Computed values

formula	case	theory	remark	result
InGaZnO<sub>4</sub> in the amorphous phase	Zn atom (bonded to 4 O; 3.06 Å from the defect) at an O vacancy (charge +2; the missing O was bonded to 3 In and 1 Ga; nearest metals Ga at 2.1 Å, In at 2.3 Å, In at 2.4 Å, In at 2.5 Å and Zn at 3.1 Å)	r²SCAN	such values missed their lab check; a learned potential made the glass; includes a lasting rearrangement of the glass	quadrupole coupling C_Q of ⁶⁷Zn -23.6 MHz; field-gradient asymmetry η 0.44
amorphous phase of In-Ga-Zn-O with 5:1:3 cation stoichiometry	Zn atom (bonded to 4 O; 3.97 Å from the defect) at an O vacancy holding two H (charge 0; as two H on metals; the missing O was bonded to 3 In and 1 Zn; nearest metals In at 2.0 Å, In at 2.5 Å, Zn at 2.5 Å, In at 2.7 Å and In at 2.8 Å)	HSE06 on r2SCAN geometries	such values missed their lab check; a learned potential made the glass; includes a lasting rearrangement of the glass	quadrupole coupling C_Q of ⁶⁷Zn 18.8 MHz
amorphous In-Ga-Zn oxide (In:Ga:Zn = 5:1:6)	Zn atom (bonded to 4 O at 1.89 to 2.09 Å), defect-free, quenched sample 3	r2SCAN with semicore states	such values missed their lab check; a learned potential made the glass	quadrupole coupling C_Q of ⁶⁷Zn 20.9 MHz
amorphous phase of In-Ga-Zn-O with 2:1:2 cation stoichiometry	Zn atom (bonded to 4 O at 1.94 to 2.08 Å) (the higher in coupling of 2 such), quenched, defect-free, sample ID 1	r2SCAN with semicore states	such values missed their lab check; a learned potential made the glass	quadrupole coupling C_Q of ⁶⁷Zn 29.6 MHz
amorphous phase of In-Ga-Zn-O with 1:3:2 cation stoichiometry	Zn atom (bonded to 6 O; to 4 O without the defect; 3.94 Å from the defect) at an O vacancy (charge 0; the missing O was bonded to 1 In and 2 Ga; nearest metals Ga at 1.5 Å, Ga at 1.6 Å, In at 2.7 Å, Zn at 3.3 Å and In at 3.5 Å)	HSE06 on r2SCAN geometries	such values missed their lab check; a learned potential made the glass	quadrupole coupling C_Q of ⁶⁷Zn -21.0 MHz
amorphous phase of In-Ga-Zn-O with 1:1:4 cation stoichiometry	Zn atom (bonded to 4 O at 1.97 to 2.10 Å), quenched, defect-free, sample ID 2	r²SCAN	such values missed their lab check; a learned potential made the glass	quadrupole coupling C_Q of ⁶⁷Zn 20.0 MHz; field-gradient asymmetry η 0.45
amorphous phase of In-Ga-Zn-O with 2:2:1 cation stoichiometry	Zn atom (bonded to 4 O at 1.90 to 2.01 Å), quenched, defect-free, sample ID 2	r²SCAN	such values missed their lab check; a learned potential made the glass	quadrupole coupling C_Q of ⁶⁷Zn 25.5 MHz; field-gradient asymmetry η 0.10
indium zinc oxide (amorphous, 1 In per 5 Zn)	Zn atom (bonded to 4 O; to 5 O without the defect; 3.17 Å from the defect) at interstitial H (charge -1; as a hydroxyl; nearest metals Zn at 2.4 Å, Zn at 2.5 Å, Zn at 2.5 Å, Zn at 2.6 Å and Zn at 2.7 Å)	r²SCAN	such values missed their lab check; a learned potential made the glass; metals trap two of the electrons, and in HSE06 such forms are almost never as stable as charge +1; includes a lasting rearrangement of the glass	quadrupole coupling C_Q of ⁶⁷Zn 18.7 MHz; field-gradient asymmetry η 0.76
amorphous phase of In-Ga-Zn-O with 3:1:1 cation stoichiometry	Zn atom (bonded to 4 O; 2.89 Å from the defect) at an O vacancy (charge +2; the missing O was bonded to 2 In and 1 Zn; nearest metals In at 2.6 Å, In at 2.6 Å, Zn at 2.9 Å, Ga at 3.1 Å and In at 3.5 Å)	HSE06 on r2SCAN geometries	such values missed their lab check; a learned potential made the glass; includes a lasting rearrangement of the glass	quadrupole coupling C_Q of ⁶⁷Zn -20.7 MHz
indium zinc oxide (amorphous, 1 In per 1 Zn)	Zn atom (bonded to 5 O; to 4 O without the defect; 2.11 Å from the defect) at an O vacancy holding one H (charge +1; as H on metal; the missing O was bonded to 1 In and 3 Zn; nearest metals Zn at 1.9 Å, Zn at 2.0 Å, Zn at 2.1 Å, Zn at 2.7 Å and In at 3.0 Å)	HSE06 on r2SCAN geometries	such values missed their lab check; a learned potential made the glass; includes a lasting rearrangement of the glass	quadrupole coupling C_Q of ⁶⁷Zn 35.2 MHz
amorphous phase of In-Ga-Zn-O with 1:1:2 cation stoichiometry	Zn atom (bonded to 4 O; 4.00 Å from the defect) at interstitial H (charge +1; as a hydroxyl; nearest metals Zn at 2.2 Å, Zn at 2.5 Å, Zn at 2.5 Å, In at 2.7 Å and Zn at 3.1 Å)	r²SCAN	such values missed their lab check; a learned potential made the glass	quadrupole coupling C_Q of ⁶⁷Zn 20.1 MHz; field-gradient asymmetry η 0.46
indium zinc oxide (amorphous, 1 In per 2 Zn)	Zn atom (bonded to 4 O at 1.96 to 2.00 Å) (the 3rd highest in coupling of 3 such), quenched, defect-free, sample ID 1	LAK on r2SCAN geometries	such values missed their lab check; a learned potential made the glass	quadrupole coupling C_Q of ⁶⁷Zn 7.6 MHz
indium zinc oxide (amorphous, 1 In per 3 Zn)	Zn atom (bonded to 4 O; 3.81 Å from the defect) at interstitial H (charge +1; as a hydroxyl; nearest metals Zn at 2.5 Å, Zn at 2.5 Å, Zn at 2.6 Å, Zn at 2.6 Å and Zn at 2.6 Å)	HSE06 on r2SCAN geometries	such values missed their lab check; a learned potential made the glass; includes a lasting rearrangement of the glass; the sign means little, as η is near 1	quadrupole coupling C_Q of ⁶⁷Zn -24.6 MHz
gallium zinc oxide (amorphous, 1 Ga per 2 Zn)	Zn atom (bonded to 4 O; 3.00 Å from the defect) at an O vacancy holding one H (charge -1; as H on metal; the missing O was bonded to 2 Ga and 1 Zn; nearest metals Zn at 1.6 Å, Ga at 1.8 Å, Zn at 3.0 Å, Ga at 3.2 Å and Zn at 3.3 Å)	HSE06 on r2SCAN geometries	such values missed their lab check; a learned potential made the glass; metals trap two of the electrons, and in HSE06 such forms are almost never as stable as charge +1	quadrupole coupling C_Q of ⁶⁷Zn 15.2 MHz
amorphous phase of In-Ga-Zn-O with 1:3:6 cation stoichiometry	Zn atom (bonded to 4 O; 3.48 Å from the defect) at an O vacancy (charge +2; the missing O was bonded to 2 Ga and 1 Zn; nearest metals Ga at 1.8 Å, Zn at 2.0 Å, Ga at 2.7 Å, Zn at 3.0 Å and Zn at 3.5 Å)	LAK on r2SCAN geometries	such values missed their lab check; a learned potential made the glass; includes a lasting rearrangement of the glass; the sign means little, as η is near 1	quadrupole coupling C_Q of ⁶⁷Zn 21.4 MHz
amorphous phase of In-Ga-Zn-O with 2:1:1 cation stoichiometry	Zn atom (bonded to 4 O; to 5 O without the defect; 2.11 Å from the defect) at interstitial H (charge -1; as a hydroxyl; nearest metals Zn at 2.1 Å, Zn at 2.3 Å, Ga at 2.3 Å, In at 2.7 Å and In at 3.0 Å)	HSE06 on r2SCAN geometries	such values missed their lab check; a learned potential made the glass; it may ionize in a larger cell; metals trap two of the electrons, and in HSE06 such forms are almost never as stable as charge +1	quadrupole coupling C_Q of ⁶⁷Zn 22.4 MHz